Computed values

WTa4N5 (P-6m2) by SevenNet-l3i5 (machine-learned potential) => elastic stiffness c44 133.3 GPa, Poisson's ratio (Hill) 0.281, polycrystalline longitudinal sound velocity 5.756 km/s, speed of sound (shear waves, polycrystal) 3.174 km/s, θD^el 476.4 K
GeSi11 (P3m1) by PET-MAD-S 1.6 (machine-learned potential) => elastic stiffness c44 45.65 GPa, Poisson's ratio (Hill) 0.237, Vickers hardness (empirical model) 8.282 GPa, polycrystalline longitudinal sound velocity 7.844 km/s, speed of sound (shear waves, polycrystal) 4.603 km/s, θD^el 556.0 K
W3Ta2HfC6 (P4/mmm) by PET-MAD-S 1.6 (machine-learned potential) => elastic stiffness c44 96.07 GPa, Poisson's ratio (Hill) 0.297, polycrystalline longitudinal sound velocity 5.810 km/s, speed of sound (shear waves, polycrystal) 3.119 km/s, θD^el 468.5 K
HfTi2Al4 (I4/mmm) by PET-OMAD-S (machine-learned potential) => elastic stiffness c44 65.71 GPa, Poisson's ratio (Hill) 0.242, polycrystalline longitudinal sound velocity 5.905 km/s, speed of sound (shear waves, polycrystal) 3.446 km/s, θD^el 445.1 K
Ti6CN5 (R32) by PET-OMat-S (machine-learned potential) => elastic stiffness c44 81.92 GPa, Poisson's ratio (Hill) 0.256, polycrystalline longitudinal sound velocity 9.249 km/s, speed of sound (shear waves, polycrystal) 5.299 km/s, θD^el 813.8 K
AuBa2P (Fm-3m) by GGA-PBEsol => elastic stiffness c44 22.20 GPa, Poisson's ratio (Hill) 0.260, polycrystalline longitudinal sound velocity 3.276 km/s, speed of sound (shear waves, polycrystal) 1.865 km/s, θD^el 201.1 K
ZnHgCdSe3 (P3m1) by GGA-PBEsol => elastic stiffness c44 15.35 GPa, Poisson's ratio (Hill) 0.358, polycrystalline longitudinal sound velocity 3.475 km/s, speed of sound (shear waves, polycrystal) 1.635 km/s, θD^el 184.0 K
CoIrTa (P63/mmc) by MACE-MPA-0 (machine-learned potential) => elastic stiffness c44 113.0 GPa, Poisson's ratio (Hill) 0.317, polycrystalline longitudinal sound velocity 5.401 km/s, speed of sound (shear waves, polycrystal) 2.795 km/s, θD^el 386.1 K
HfRu2Si2 (I4/mmm) by MACE-MPA-0 (machine-learned potential) => elastic stiffness c44 39.19 GPa, Poisson's ratio (Hill) 0.349, polycrystalline longitudinal sound velocity 5.612 km/s, speed of sound (shear waves, polycrystal) 2.702 km/s, θD^el 361.0 K